First-principles data

A titanium-on-yttrium substitution in YFeSi [#129] (1 in 8) was studied in r²SCAN, where its DOS within ~0.4 eV of E$_{F}$ equals 0.732 states/eV per atom.
Within HISS, a (100)-oriented AgCd$_{2}$GaSe$_{4}$ surface [#121] (9.0 Å film) is found to have a VBM depth below vacuum of 6.7 eV.
Within rVV10, a free-standing 2D crystal of SrH$_{2}$S$_{2}$ [#164] (2 layers) (remark: doubtful: two programs disagree under rVV10) is found to have a CBM effective mass of 0.38 m₀.
Within r²SCAN, VCd$_{3}$Ga$_{3}$ [#166] is found to have a volume of 19 Å^3/atom.
A lead-on-lithium substitution (6-fold site) in Li$_{2}$MgCoF$_{6}$ [#146] (1 in 8) was studied in PBEsol, where its ΔE$_{sub}$ equals 3.9 eV.
Within r2SCANh, a neutral F interstitial in Rb2CaZnF6 [Fm-3m] (40-atom cell) is found to have a calculated largest spacing between adjacent energy levels near the Fermi level of 4.849 eV, a calculated E$_{LUMO}$ − E$_{HOMO}$ of 2.486 eV, a net spin magnetization integrated over the cell of 1 μ_B and a maximum site-projected spin moment of 0.521 μ_B.
Mg2AgInS4 [Cm] was studied in r²SCAN, where its volume equals 24 Å^3/atom.
A lithium-on-silver substitution (next to 10 Ag and 2 Pt) in PtAg$_{8}$ [#139] (1 in 24) was studied in r²SCAN, where its unit-cell parameter a equals 8.626 angstrom, its unit-cell edge length c equals 4.080 angstrom, its ⟨d$_{NN}$⟩ (dopant site, 12-fold coordination) equals 2.857 angstrom and its volumetric strain based on volume per atom equals -0.629 %.
A scandium-on-zirconium substitution in ZrTa$_{3}$C$_{4}$ [#47] (1 in 4) was studied in PBEsol, where its ΔE$_{sub}$ equals -0.1 eV.
Within LDA, a neutral indium vacancy (site 4 of 4) in In$_{4}$Al$_{4}$PAs$_{7}$ [#160] (48-atom cell, from the pure elements) (remark: doubtful: it includes the strain energy of another functional's geometry) is found to have a formation energy E$_{f}$ of 3.2 eV.
Within PET-MAD-S 1.6 (machine-learned potential), Ta$_{3}$IrRh$_{2}$ [#123] is found to have a polycrystalline shear modulus in the Voigt-Reuss-Hill approximation of 67.99 GPa, an isotropic Young's modulus in the Voigt–Reuss–Hill (VRH) scheme of 184.9 GPa, a stiffness matrix element C11 of 368.7 GPa, a stiffness matrix element C12 of 140.2 GPa, a stiffness matrix element C13 of 148.9 GPa and a stiffness matrix element C33 of 364.6 GPa.
The (010) surface of Nb3WMo2 [Cm] (9.6 Å film) was studied in HSE06, where its DOS within ~0.2 eV of E$_{F}$ equals 0.779 states/eV per atom.